First-principles data

Formula, Symmetry, System, Functional, Remark, Result
"6-atom Ru nanocluster on the CH3-capped Si(111) surface, one CH3 per top Si atom", -, "most stable configuration found, no reaction with the surface", HSE06+D3(BJ)//r²SCAN+rVV10, the same calculation in r2SCAN+rVV10 missed its lab check; may include a change of the surface itself; an atom lies within the surface; includes the cost of raising sunken adatoms to the surface; the program warned about an electronic state, binding energy per atom relative to isolated adatoms (positive = bound) -1.71 eV
wurtzite AlN, P63mc, "interstitial Ni, neutral, 1e20 defects/cm³", r²SCAN + T-matrix and Boltzmann transport, this method missed its lab check, defect contribution to the mean phonon scattering rate at 2 THz 0.92 ns⁻¹; defect contribution to the mean phonon scattering rate at 3 THz 8.5 ns⁻¹; defect contribution to the mean phonon scattering rate at 4 THz 100 ns⁻¹; defect contribution to the mean phonon scattering rate at 6 THz 79 ns⁻¹; defect contribution to the mean phonon scattering rate at 8 THz 93 ns⁻¹; defect contribution to the mean phonon scattering rate at 12 THz 99 ns⁻¹
amorphous oxide with a metal composition of In:Ga:Zn = 1:2:1, -, "Zn atom (bonded to 4 O at 1.93 to 2.03 Å), no defects, quench #3", r²SCAN with semicore states, such values missed their lab check; a learned potential made the glass, C_Q(⁶⁷Zn) 19.8 MHz
"InGaZnO4 (amorphous, low density, 5.53 g/cm³)", -, "Zn atom (bonded to 4 O; 3.54 Å from the defect) at interstitial H (charge +1; as a hydroxyl; nearest metals Zn at 2.6 Å, In at 2.7 Å, In at 2.8 Å, Ga at 3.2 Å and Ga at 3.2 Å)", r²SCAN, "not checked against measurements; a learned potential made the glass; includes a lasting rearrangement of the glass; without the cell's charged background, about 0.2 eV higher per unit of positive charge; with the core hole its sign may differ", "Zn 1s binding energy shift without final-state effects, relative to the Zn average in the defect-free film -0.02 eV; initial-state Zn 1s core-level binding energy shift relative to the same atom in the defect-free structure -0.19 eV"
"a single Ru adatom at an A step (with a square microfacet), with Al in every third site of its edge, of Ru(0001)", -, -, RPBE, the added element's arrangement is assumed, E_step − E_terrace (adatom at the lower step edge) -0.994 eV
Co-doped Σ7 (321)[-111] symmetric tilt grain boundary of bcc W, -, "W-site substitution, solute areal density 1.06 nm⁻²", r²SCAN + Landauer transport, this method missed its lab check on pure metals' clean boundaries; what a magnetic solute adds depends strongly on the functional; the functionals differ on the solute's moment; may not be converged, RA of the spin-up channel alone 2.61 fΩ m²; specific resistance of the spin-down channel 2.35 fΩ m²
β-silicon nitride, -, "Si_{N}-O_{i} associate, charge 0, spin 1/2, on the N site with 3 Si at a mean 1.74 Å, about C1 symmetry, nucleus: Si with 1 N at 2.07 Å and 1 Si at 2.27 Å, part of the defect and with the most spin", DD-PBE0 on HSE06 geometries, this charge is never the stable one, N↑ − N↓ in the atom's Voronoi cell 0.636 electrons
elementary step CHC(O)O* + O* → CC(O)O* + OH* on Mo(321), -, -, RPBE//rev-vdW-DF2, not checked against measurements, energy of reaction with all species adsorbed separately 0.19 eV